Simulation summary

[r²SCAN ΔSCF] diamond cubic Si, Se_Si-Ge_Si, charge +2, atom: Se with 3 Si at 2.49 Å and 1 Ge at 2.62 Å, part of the defect (remark: such values missed their lab check, which had only other elements; one k-point can split like atoms by about 0.3 eV; less sure, as charge may have moved towards the hole): Se 3d binding energy minus that of selenium substituting for silicon in charge state 0 = 1.23 eV, Se 3d XPS shift due to final-state effects (referenced to selenium substituting for silicon in the 0 charge state) = 0.10 eV
[r²SCAN ΔSCF] 2H-WSe2, V_W-V_Se, 2H polytype, at the measured lattice, charge 0, atom: Se with 3 W at 2.45 to 2.56 Å, 3.2 Å from the defect (remark: such values missed their lab check, which had only other elements): binding-energy shift of the Se 3d photoemission peak from its position in the defect-free material = 0.23 eV, Se 3d initial-state CLS vs. defect-free bulk = 0.27 eV, final-state contribution to the Se 3d core-level shift relative to the perfect crystal = -0.04 eV
[PBEsol ΔSCF on r²SCAN geometries] monoclinic HfO2, point defect Se_O, charge +2, on the O site with 3 Hf at 2.04 to 2.14 Å, atom: Se with 2 O at 1.92 to 2.34 Å and 8 Hf at 2.53 to 3.47 Å, part of the defect (remark: such values missed their lab check, which had only other elements): Se 3d binding energy minus that of selenium substituting for oxygen in charge state 0 = 2.44 eV
[HSE06 ΔSCF on HSE06+D3(BJ) geometries] amorphous HfO2 on monolayer WSe2, Se atom (bonded to 3 W at 2.52 to 2.56 Å; 3.0 Å from the defect's centre; 1.8 Å into the monolayer WSe2 from the interface) at a Se vacancy (charge -2; 1.6 Å into the monolayer WSe2 from the interface) in a stack (remark: atoms' shifts narrowly missed their lab check; one small model of the interface): core-level Se 3d binding-energy shift (relative to the mean line inside the monolayer WSe2 without the defect) = -0.74 eV